Calculated properties

1. low-density amorphous structure of InGaZnO<sub>4</sub> at 5.53 grams per cubic centimetre, Zn atom (bonded to 3 O and 1 H; to 4 O without the defect; 1.78 Å from the defect) at an O vacancy holding two H (charge 0; as two H on metals; the missing O was bonded to 2 In, 1 Ga and 1 Zn; nearest metals Ga at 1.7 Å, Zn at 2.1 Å, In at 2.5 Å, In at 2.8 Å and Ga at 2.9 Å): DFT (r2SCAN) (remark: not checked against measurements; a learned potential made the glass; with the core hole its sign may differ) initial-state chemical shift of the Zn 1s binding energy from its mean in the defect-free film 0.62 eV, Zn 1s binding energy shift without final-state effects, relative to the same atom in the absence of the defect 0.59 eV